Simulation summary

* Na2MoBr6 (R-3): r2SCAN+rVV10 softest optical mode frequency at q = 0 (negative if unstable) 31.36 cm^-1
* Sn3PbSi2 (Imm2), +1.2% biaxial strain in the (100) plane: r2SCAN meta-GGA lattice parameter a 4.365 Å, b lattice parameter 4.484 Å, c-axis lattice parameter 19.12 Å, crystal density 5.499 g/cm3, mean nearest-neighbor separation 2.687 Å, shortest Pb nearest-neighbour distance 2.714 Å
* PtPd2 (P-3m1): r2SCAN meta-GGA lattice parameter a 2.762 Å, c-axis lattice parameter 6.808 Å, crystal density 15.05 g/cm3, mean nearest-neighbor separation 2.757 Å, mean Pd–neighbor distance (12 nearest neighbors) 2.766 Å
* Sn2CSi5 (P-42m): DFT-LDA near-Fermi-level density of states (DOS, window half-width ≈ 0.2 eV) 0.332 states/eV per atom
* Ir2CuZn (P4mm): HSE06 hybrid DFT near-Fermi-level density of states (DOS, window half-width ≈ 0.4 eV) 0.509 states/eV per atom
* AgIn2AsS2 (I-4m2), at 2 GPa: SevenNet-0 (machine-learned potential) softest optical mode frequency at q = 0 (negative if unstable) 33.49 cm^-1
* In2AlP2Sb (Cm): mBJ reciprocal of the direction-averaged inverse hole effective mass 0.436 m_e
* H4PbNCl3 (R3): r2SCAN meta-GGA mean atomic volume 20 Å3/atom
* MgZn5S6 (P3m1): evGW@r2SCAN computed minimum direct band gap 4.204 eV
* ScW2Al4 (I4/mmm): WC mean atomic volume 16 Å3/atom
* Ca2IrZn6 (P-3m1): r2SCAN meta-GGA phonon-limited basal-plane resistivity at 300 K 21.70 micro-ohm cm, c-axis resistivity due to electron-phonon scattering at 300 K 17.61 micro-ohm cm, λep 0.392, mean free path of electrons at 300 K 8.214 nm
* CaY2Au3 (P4/mmm): PET-MAD-S 1.6 (machine-learned potential) heat of formation -0.9 eV/atom
* ordered Sn0.375Si0.125Ge0.5 (Amm2), +0.5% (100) biaxial strain: DFT (PBEsol) (remark: without LO-TO splitting) ω_max(Γ) 330 cm^-1
* LiIr (P-6m2): DFT (PBEsol) (remark: doubtful) average band velocity magnitude at EF 4.898 10⁵ m/s
* CoSnCl4F2 (P-1): PBEsol+DMFT largest long-lived d-shell local moment in the paramagnetic state 2.875 μ_B, largest instantaneous d-shell magnetic moment 2.902 μ_B
* Pd5Sn7 (I4mm), [100] axis strained by -4.5%, remaining dimensions unchanged: HSE06 hybrid DFT computed Eg 0.0 eV